First-principles data

compound & space group & theory & remark & result & experiment \\
\hline
CoGa$_{3}$ & P4$_{2}$/mnm, no. 136 & DFT-r2SCAN & - & clean-limit λ$_{L}$ (r2SCAN, SOC-corrected where applicable) 94 nm; clean-limit coherence length (r2SCAN, with any SOC correction) 1362 nm; λ$_{ep}$⟨(ħω)²⟩ in r²SCAN, including any correction for spin–orbit coupling 91 meV²; logarithmic average phonon frequency ω$_{log}$ in r2SCAN, including any spin-orbit correction 10.6 meV & - \\
Ga$_{2}$Sn$_{2}$S$_{5}$ & Pna2$_{1}$, no. 33 & DFT-HSE06 & - & calculated smallest direct band-gap energy E$_{g}$,dir 2.40 eV & - \\
CdI2-type silicon disulfide & - & Boltzmann equation in r²SCAN+rVV10 & - & fractional contribution of intermode tunnelling to κ$_{ph}$ at T = 300 K from the phonon Boltzmann equation in r2SCAN 1.00 %; ratio of maximum to minimum directional lattice thermal conductivity at 300 K from the Boltzmann transport equation with the r2SCAN functional 12.25; κ$_{lat}$ along the lowest-conductivity axis (T = 300 K, BTE, r²SCAN) 2.90 W m⁻¹ K⁻¹; mean ratio of phonon line width to phonon frequency at 300 K (DFT-BTE, r2SCAN) 1.00 %; orientation-averaged phonon thermal conductivity at 300 K from r²SCAN Boltzmann transport calculations 24.65 W m⁻¹ K⁻¹ & - \\
Li$_{5}$Ca$_{3}$Ag$_{2}$ & P4/mbm, no. 127 & DFT-r2SCAN & - & G-modulus 10 GPa; modulus of elasticity in tension 27 GPa & - \\
TaNi$_{6}$In & P4/mmm, no. 123 & DFT-r2SCAN & - & spectral bandwidth of optical hyperbolicity 0.00 eV; C* value in CIELAB colour space 7; perceptual lightness L* 83; a* 3; b* 6; lowest of the three principal plasma energies 2.24 eV & - \\
LiCa$_{4}$B$_{3}$N$_{6}$ & Im$\bar{3}$m, no. 229 & Kwant, on bands from HSE06 with spin-orbit coupling & or more, for an indirect gap, without phonons & zero-bias specific tunnel resistance 5 log₁₀ of Ω cm² & - \\
NaBeAs & P6$_{3}$/mmc, no. 194 & DFT-r2SCAN & - & bulk modulus K 48 GPa & - \\
Y5AsTe4 & I4/mmm & r²SCAN+rVV10 & - & net magnetization 0.0 μ_B/atom & - \\
V6AlGe & P4/mmm & DFT-r2SCAN & - & calculated E$_{g}$ 0.0 eV & - \\
alpha-vanadium pentoxide & - & r²SCAN+rVV10 & - & bulk modulus K 79 GPa & bulk modulus 50 GPa \\
ZnInON & Pmc21 & Boltzmann equation in r²SCAN & - & fractional contribution of intermode tunnelling to κ$_{ph}$ at T = 300 K from the phonon Boltzmann equation in r2SCAN 0.42 %; ratio of maximum to minimum directional lattice thermal conductivity at 300 K from the Boltzmann transport equation with the r2SCAN functional 1.48; κ$_{lat}$ along the lowest-conductivity axis (T = 300 K, BTE, r²SCAN) 23.37 W m⁻¹ K⁻¹; mean ratio of phonon line width to phonon frequency at 300 K (DFT-BTE, r2SCAN) 0.97 %; orientation-averaged phonon thermal conductivity at 300 K from r²SCAN Boltzmann transport calculations 27.62 W m⁻¹ K⁻¹ & - \\
Sc$_{2}$SnTe$_{4}$(100) slab & C2/m, no. 12 & r²SCAN+rVV10 & - & ionisation energy 4.5 eV & - \\
Sc$_{7}$As$_{3}$Te$_{6}$ & C2/m, no. 12 & Meep, on r²SCAN+rVV10 & - & 365 nm extinction ratio as a wire-grid polarizer 26.2 dB; wire-grid polarizer transmittance at 365 nm 66 % & - \\
alpha-zinc metaphosphate & C2/c, no. 15 & Boltzmann equation in r²SCAN & - & fractional contribution of intermode tunnelling to κ$_{ph}$ at T = 300 K from the phonon Boltzmann equation in r2SCAN 9.34 %; lattice thermal conductivity anisotropy κ$_{max}$/κ$_{min}$ at 300 K (r2SCAN) 3.24; minimum over directions of the r2SCAN lattice thermal conductivity (LTC) at 300 K 2.40 W m⁻¹ K⁻¹; r2SCAN average phonon linewidth-to-frequency ratio at 300 K 2.4 %; orientation-averaged phonon thermal conductivity at 300 K from r²SCAN Boltzmann transport calculations 4.25 W m⁻¹ K⁻¹ & - \\
Ca$_{2}$YbO$_{3}$(10$\bar{1}$1) slab & P$\bar{3}$m1, no. 164 & DFT-r2SCAN & - & work function Φ 2.5 eV & - \\
Ag2Ga2SeS3 & C2 & DFT-r2SCAN & - & net magnetization 0.0 μ_B/atom & - \\
BaCu$_{3}$Se$_{3}$(011) slab & Immm, no. 71 & DFT-r2SCAN & - & work function Φ 4.8 eV & - \\
CaAl$_{2}$P$_{2}$ & P6$_{3}$/mmc, no. 194 & DFT-r2SCAN & - & volumetric mass density 2.43 g/cm3; formation energy ΔE$_{cp}$ relative to the most competing phases 25 meV per atom; atomisation energy per atom 4.10 eV per atom & - \\
AgGaSnSe$_{4}$ & I$\bar{4}$, no. 82 & r²SCAN+rVV10 & - & lattice thermal conductivity κ$_{a}$ at 300 K from r2SCAN BTE calculations 2.02 W m⁻¹ K⁻¹; component of the lattice thermal conductivity tensor along b at 300 K (DFT-r2SCAN, BTE) 2.02 W m⁻¹ K⁻¹; c-axis lattice thermal conductivity at 300 K from the Boltzmann transport equation with r2SCAN 2.23 W m⁻¹ K⁻¹; mean free path above which phonons carry half of the heat at 300 K (Boltzmann transport, r²SCAN) 63.6 nm; r2SCAN-BTE orientationally averaged lattice thermal conductivity at 300 K in the isotopically pure limit 2.11 W m⁻¹ K⁻¹; four-phonon (4ph) share of scattering among the phonons responsible for heat transport at 300 K from the Peierls–Boltzmann equation in r2SCAN 19.6 % & - \\
Ni$_{3}$Si$_{4}$ & R$\bar{3}$m, no. 166 & anisotropic Eliashberg theory in r²SCAN & - & superconducting transition temperature from anisotropic Eliashberg theory in r2SCAN, including any correction for spin-orbit coupling 0.9 K & - \\
AcGaO$_{3}$ & Pm$\bar{3}$m, no. 221 & DFT-HSE06 & - & net magnetization 0.0 μ_B/atom & - \\
BiSc$_{3}$Te$_{2}$ & Immm, no. 71 & r²SCAN+rVV10, with independent particles & - & extinction coefficient k of the film at 193 nm 1.86; n (film, λ = 193 nm) 1.93 & - \\
chalcopyrite MgSnAs$_{2}$ & - & DFT-HSE06 & - & aa component of the lattice thermal conductivity tensor at 300 K (phonon Boltzmann equation, DFT-HSE06) 13.65 W m⁻¹ K⁻¹; κ$_{ph}$,b (300 K, HSE06 BTE) 13.65 W m⁻¹ K⁻¹; lattice thermal cond. κ$_{latt}$ ∥ c (T = 300 K, HSE06, Boltzmann eq.) 14.53 W m⁻¹ K⁻¹; phonon mean free path at which the normalized cumulative κ$_{L}$ reaches 0.5 (BTE with HSE06, T = 300 K) 298.1 nm; directionally averaged lattice thermal conductivity κ$_{L}$ of the isotopically pure crystal at 300 K from the HSE06 phonon BTE 14.21 W m⁻¹ K⁻¹; relative contribution of four-phonon processes to the scattering of heat-carrying modes at 300 K, from the Boltzmann transport equation with HSE06 9.9 % & - \\
Ca$_{2}$Ti$_{3}$O$_{8}$ & C2/m, no. 12 & Boltzmann equation in r²SCAN & - & fractional contribution of intermode tunnelling to κ$_{ph}$ at T = 300 K from the phonon Boltzmann equation in r2SCAN 25.05 %; ratio of maximum to minimum directional lattice thermal conductivity at 300 K from the Boltzmann transport equation with the r2SCAN functional 1.31; κ$_{lat}$ along the lowest-conductivity axis (T = 300 K, BTE, r²SCAN) 2.79 W m⁻¹ K⁻¹; mean ratio of phonon line width to phonon frequency at 300 K (DFT-BTE, r2SCAN) 7.22 %; lattice thermal conductivity (κ$_{xx}$ + κ$_{yy}$ + κ$_{zz}$)/3 at 300 K in r2SCAN 3.19 W m⁻¹ K⁻¹ & - \\
WTeSe & P$\bar{3}$m1, no. 164 & r²SCAN+rVV10 & - & G-modulus 23 GPa; modulus of elasticity in tension 58 GPa & - \\
orthorhombic perovskite yttrium cobaltite & - & DFT-r2SCAN & - & net magnetization 0.0 μ_B/atom & - \\
Ag$_{3}$Hg & P6$_{3}$/mmc, no. 194 & DFT-r2SCAN & - & r2SCAN electron-phonon resistivity at 300 K in the lowest-resistivity direction 4.53 μΩ cm & - \\
RhPd$_{4}$ & I4/m, no. 87 & DFT-r2SCAN & - & maximum local magnetic moment 1.39 μB; saturation magnetization 0.49 T; magnitude of the spin polarisation P at the Fermi energy 56 %; magnetic energy difference ΔE = E$_{other}$ − E$_{FM}$ (lowest-energy other order) 141 meV per magnetic atom & - \\
Ge$_{2}$S$_{3}$ & Pnma, no. 62 & PBEsol, with HSE06's band energies & - & acoustic-phonon contribution to the hole resistivity, to the nearest 5% 15 %; momentum scattering time of holes 16 fs; hole mobility μ$_{h}$ along the most favorable axis, calculated with full matrix elements 65 cm² V⁻¹ s⁻¹; abs(S) at n$_{h}$ = 10¹⁸ cm⁻³ (same model) 460 μV K⁻¹; m*$_{DOS}$,h (HSE06 bands) 1.21 m_e; product of the hole mobility and the 3/2 power of the relative DOS effective mass 53 cm² V⁻¹ s⁻¹ & - \\
ZrW$_{3}$N$_{4}$ & Pm$\bar{3}$m, no. 221 & DFT-r2SCAN & - & net magnetization 0.0 μ_B/atom & - \\
SrGa$_{2}$As$_{2}$ & P2/m, no. 10 & AMSET without the carriers' screening of phonons (r²SCAN's bands fitted to HSE06's, with spin-orbit coupling) & - & relative contribution of polar optical phonons to electron scattering in the pure crystal at 600 K 95 %; AMSET n-type PF_best/PF_worst at 600 K and the optimal doping for the best axis 4.9; AMSET power factor at 600 K and optimal electron doping along the most favourable axis 45.2 μW/(cm K²); σ (AMSET, n$_{e}$ = 10¹⁹ cm⁻³, T = 600 K) 203 S/cm; μ$_{e}$ (n = 10¹⁹ cm⁻³, 600 K, AMSET) 127 cm² V⁻¹ s⁻¹ & - \\
Ca3Ni8Pt & R-3m & DFT-PBEsol & the magnetic order is undecided & maximum local magnetic moment 0.36 μB; saturation magnetization 0.00 T; magnitude of the spin polarisation P at the Fermi energy 0.00 %; magnetic energy difference ΔE = E$_{other}$ − E$_{FM}$ (lowest-energy other order) -1 meV per magnetic atom & - \\